Calculated properties

DFT-r2SCAN gives orthorhombic CaIn₂O₄ (space group Cmcm) a hydrostatic pressure coefficient of the energy gap of 34.3 meV/GPa, a calculated change in band gap per unit volumetric strain of -5.28 eV, a calculated slope of the minimum direct gap vs. ln(V/V0) of -5.80 eV and an incompressibility K of 154 GPa.

DFT-r2SCAN gives wolframite InTaO₄ (space group P2/c) an average electron effective mass of 1.10 m_e.

DFT-r2SCAN gives hexagonal SrMg₃Au₂ (space group P6/mmm) an interband contribution to ε2 at 0.5 eV of 95, an interband contribution to ε2 at 0.75 eV of 75, an interband contribution to ε2 at 1 eV of 49, an interband contribution to ε2 at 1.25 eV of 26, an interband contribution to ε2 at 1.5 eV of 17 and an interband contribution to ε2 at 2 eV of 9.1.

DFT-r2SCAN gives tetragonal La₂HgGe₂ (space group P4/mbm) a R(450 nm) of 48 %, a R(550 nm) of 52 %, a R(633 nm) of 56 % and a R(650 nm) of 57 %.

r²SCAN shifted to the HSE06 gap predicts that rhombohedral Sc₂Se₃ (space group R3̄) has a refractive index at 589 nm (E ⊥ c) of 3.29 and a nc(589 nm) of 3.30.

DFT-r2SCAN predicts that tetragonal LiThNS (space group P4/nmm) has a density-of-states mass of conduction electrons of 1.2 m_e, an effective conduction band density of states (300 K) of 3.3e+19 cm^-3, a ΔE to next CB of 0.13 eV, an effective mass (holes) of 1.2 m_e, a hole DOS effective mass of 5.1 m_e and a valence-band effective DOS at 300 K of 2.9e+20 cm^-3.

DFT-r2SCAN gives tetragonal Sr₃ScIn₁₂ (space group P4/mmm) a dNN(In–In) of 3.18 Å, a minimum Sc–In interatomic distance of 3.18 Å and a minimum Sr–In interatomic distance of 3.36 Å.

DFT-r2SCAN gives ZrTi2Ni2Pd2As4 (space group Pm) a 4d-projected local density of states at the Fermi level per eV per zirconium atom of 0.18, a 3d-projected local density of states at the Fermi level per eV per titanium atom of 0.29, a 3d-projected local density of states at the Fermi level per eV per nickel atom of 0.14, a 4d-projected local density of states at the Fermi level per eV per palladium atom of 0.060, a 4s-projected local density of states at the Fermi level per eV per arsenic atom of 0.003 and a 4p-projected local density of states at the Fermi level per eV per arsenic atom of 0.060.

r²SCAN+rVV10 gives monoclinic HgIn₄I₂Cl₂ (space group C2/m) a mean Hg Bader volume of 34.5 Å3, a mean In Bader volume of 26.9 Å3, a mean I Bader volume of 44.4 Å3 and a mean Cl Bader volume of 31.6 Å3.

DFT-r2SCAN gives orthorhombic Y₄SnAsS₂ (space group Imma) a R(450 nm) of 34 %, a R(550 nm) of 32 %, a R(633 nm) of 33 % and a R(650 nm) of 33 %.

DFT-r2SCAN gives orthorhombic Ba₂Pd₂Si (space group Fdd2) a stiffness coefficient c44 of 18.8 GPa, a stiffness coefficient c55 of 15.6 GPa and a stiffness coefficient c66 of 27.4 GPa.

r²SCAN+rVV10 gives tetragonal Cs₂RbTaPo₄ (space group I4̄2m) an E_form of -0.72 eV atom⁻¹.

r²SCAN+U predicts that rhombohedral Cs₃Pu₂Cl₉ (space group R3̄c) has a net magnetization of 0.25 T.

r²SCAN+rVV10 gives trigonal Cs₃AcV₂S₈ (space group P3̄m1) an E_hull of 74 meV per atom, an E_coh per atom of 4.36 eV atom⁻¹, a density of 3.58 g cm⁻³ and a SOC-corrected formation energy of -1.457 eV atom⁻¹.

r²SCAN+rVV10 gives orthorhombic ScSe₂S (space group Cmcm) a stiffness coefficient c44 of 15.0 GPa, a stiffness coefficient c55 of 72.4 GPa and a stiffness coefficient c66 of 15.1 GPa.

DFT-r2SCAN predicts that Zn2InGa9 (space group P6/mmm) has a R(450 nm) of 86 %, a R(550 nm) of 86 %, a R(633 nm) of 85 % and a R(650 nm) of 85 %.